{"compound": "hafnium(IV) oxide", "space_group": "Pca21, no. 29", "system": "scandium-on-hafnium substitution paired with a magnesium-on-hafnium substitution, charge 0, spin 1/2, about C1 symmetry, nucleus: Hf with 7 O at 2.07 to 2.23 Å, 2.12 Å from the atom with the most spin", "method": "HSE06", "remark": "a lower, rearranged state exists; the electron may be partly the host's own", "net spin on the atom (in its Voronoi cell) [electrons]": -0.012, "net s spin on the atom (in its PAW sphere) [electrons]": -0.001, "net p spin on the atom (in its PAW sphere) [electrons]": -0.001, "net d spin on the atom (in its PAW sphere) [electrons]": -0.013}
{"compound": "4H-carborundum", "system": "scandium-on-silicon substitution paired with a magnesium-on-silicon substitution, 4H polytype, charge 0, spin 3/2, on the hexagonal site of Si and the quasi-cubic site of Si, about Cs symmetry, nucleus: Sc with 4 C at 2.10 to 2.15 Å, part of the defect, 2.1 Å from the atom with the most spin", "method": "r2SCAN on HSE06 geometries", "remark": "the ground state is unsure", "net spin on the atom (in its Voronoi cell) [electrons]": 0.073}
{"compound": "monoclinic ZrO2", "space_group": "P21/c", "system": "La on Zr's site next to a vacancy of O, charge +2, spin 1/2, on the O site with 3 Zr at a mean 2.09 Å, about C1 symmetry, nucleus: La with 7 O at 2.24 to 3.00 Å, part of the defect, 3.29 Å from the atom with the most spin", "method": "r2SCAN on HSE06 geometries", "net spin on the atom (in its Voronoi cell) [electrons]": -0.004}
{"compound": "elemental silicon", "system": "substitutional sulfur dopant paired with a substitutional nitrogen dopant, charge 0, spin 1/2, about C3v symmetry, nucleus: Si with 4 Si at 2.35 to 2.41 Å, 5.92 Å from the atom with the most spin, mean of 6 alike", "method": "HSE06", "remark": "the cell is far too small for this state; sensitive to the k-mesh", "net spin on the atom (in its Voronoi cell) [electrons]": 0.007, "net s spin on the atom (in its PAW sphere) [electrons]": 0.001, "net p spin on the atom (in its PAW sphere) [electrons]": 0.001}